With DFT (r2SCAN), we obtain for K2RaIrO4 [I-4m2] an effective mass of electrons of 5.20 m0.

Calculations on NH₄V₃O₈ [P2₁/m, monoclinic] with r²SCAN+rVV10 yield an effective mass of electrons of 3.10 m0.

Calculations on Nb₂FePdSn₂ [I-42d, tetragonal] with DFT (r2SCAN) yield an effective mass of electrons of 1.10 m0.

With DFT (r2SCAN), we obtain for AgPd₂S₃ [P-3m1, trigonal] an effective mass of electrons of 0.21 m0.

With r²SCAN+rVV10, we obtain for C₁₈H₁₀F₄ [P-1, triclinic] an effective mass of electrons of 4.00 m0.

With r²SCAN+U, we obtain for manganoblödite (Na₂Mn(SO₄)₂·4H₂O) an effective mass of electrons of 0.52 m0.

Calculations on SrPuO3 [Pnma] with DFT (r2SCAN) yield an effective mass of electrons of 5.60 m0.

Calculations on Cs₄HTeI [I4mm, tetragonal] with r²SCAN+rVV10 yield an effective mass of electrons of 0.43 m0.

With r²SCAN+U, we obtain for FrNiAsO₄ [R-3, rhombohedral] an effective mass of electrons of 0.39 m0.

With r²SCAN+rVV10, we obtain for CuNpCl₆ [C2/m, monoclinic] an effective mass of electrons of 13.00 m0.

With r²SCAN+rVV10, we obtain for N2S4O2 [P-1] an effective mass of electrons of 2.80 m0.

Calculations on BaMg₂N₂ [P-3m1, trigonal] with DFT (r2SCAN) yield an effective mass of electrons of 0.55 m0.